transition-state theory on PBE0-D3(BJ) gives the gas-phase reaction Al(iPr)3 + H2O → Al(iPr)2(OH) + C3H8 (remark: not checked against measurements; the reactants first form a complex; the barrier from the reactants' complex may be much higher) a common logarithm of the pseudo-unimolecular rate constant in s⁻¹ at 200 °C with the co-reactant at 100 Pa of 4.4, a common logarithm of the pseudo-unimolecular rate constant in s⁻¹ at 300 °C with the co-reactant at 100 Pa of 3.9 and a common logarithm of the pseudo-unimolecular rate constant in s⁻¹ at 400 °C with the co-reactant at 100 Pa of 3.6. transition-state theory on ωB97M(2)//PBE0-D3(BJ) gives the gas-phase reaction Ir(Me-amd)3 + H2O → Ir(OH)(Me-amd)2 + HMe-amd (Me-amd: N,N'-dimethylacetamidinato) (remark: not checked against measurements; the saddle lies below the separated products; the barrier from the reactants' complex may be much higher) a common logarithm of the pseudo-unimolecular rate constant in s⁻¹ at 200 °C with the co-reactant at 100 Pa of -6.1, a common logarithm of the pseudo-unimolecular rate constant in s⁻¹ at 300 °C with the co-reactant at 100 Pa of -4.8 and a common logarithm of the pseudo-unimolecular rate constant in s⁻¹ at 400 °C with the co-reactant at 100 Pa of -3.9.